DFT results

| Crystal | Space group | Case | Method | Result |
|---|---|---|---|---|
| GeBiSe | C2/m | on the lattice of GeSbSe | r2SCAN+D3(BJ) | density of states within about 0.2 eV of the Fermi level 0.065 states/eV per atom |
| ordered GeS1.5Te0.5 | - | freestanding sheet, in-plane εxx = εyy = +0.8% | PBEsol | density of states within about 0.2 eV of the Fermi level 0.260 states/eV per atom; mean in-plane stress, positive in tension 0.820 N/m |
| Fe2CoGe | F-43m, cubic | - | WC | density of states within about 0.2 eV of the Fermi level 0.464 states/eV per atom; mean Fermi velocity 3.863 10⁵ m/s; spin polarisation near the Fermi level 33.21 %; largest spin moment on one atom 2.647 μB |
| Ti2CrN3 | I4/mmm, tetragonal | -2.25% biaxial (001) strain at constant perpendicular cell length | LAK | density of states within about 0.2 eV of the Fermi level 0.412 states/eV per atom; spin polarisation near the Fermi level -2.38 %; largest spin moment on one atom 2.522 μB; energy relative to the unstrained cell 20.65 meV/atom; mean in-plane stress, positive in tension -17.40 GPa |
| Pd4Ag5 | Immm | -3% biaxial strain in the (100) plane | r2SCAN+D3(BJ)-ATM | density of states within about 0.2 eV of the Fermi level 0.345 states/eV per atom |
| CoNi3GeSi3 | R3, rhombohedral | ε_biax = +3% in the (0001) plane | PBEsol | density of states within about 0.2 eV of the Fermi level 0.376 states/eV per atom; energy relative to the unstrained cell 17.37 meV/atom; mean in-plane stress, positive in tension 7.630 GPa |
| Ti3AuIn2 | P4/mmm, tetragonal | ε_biax = -1.5% in the (001) plane | r2SCAN | density of states within about 0.2 eV of the Fermi level 0.878 states/eV per atom; mean in-plane stress, positive in tension -2.353 GPa |
| HfPd | P4/nmm, tetragonal | ε_biax = +3% in the (110) plane | HSE06 | density of states within about 0.2 eV of the Fermi level 0.595 states/eV per atom; mean Fermi velocity 2.881 10⁵ m/s; energy relative to the unstrained cell 26.52 meV/atom; mean in-plane stress, positive in tension 7.303 GPa |
| Lu4PAsSb2 | P2/m, monoclinic | - | PBEsol | density of states within about 0.2 eV of the Fermi level 0.171 states/eV per atom |
| Mn2Co3Au3 | Pmmm, orthorhombic | constrained to the Mn2Pd3Au3 lattice | SOGGA11 | density of states within about 0.2 eV of the Fermi level 1.160 states/eV per atom; spin polarisation near the Fermi level -67.06 %; largest spin moment on one atom 3.727 μB |
| Fe3Mo | Pm-3n, cubic | constrained to the CrFe3 lattice | WC | density of states within about 0.2 eV of the Fermi level 0.623 states/eV per atom; spin polarisation near the Fermi level -47.19 %; largest spin moment on one atom 1.994 μB |
| W2Si | P-31m | -2% biaxial strain in the (0001) plane | r2SCAN | density of states within about 0.2 eV of the Fermi level 0.382 states/eV per atom; energy relative to the unstrained cell 7.122 meV/atom; mean in-plane stress, positive in tension -2.807 GPa |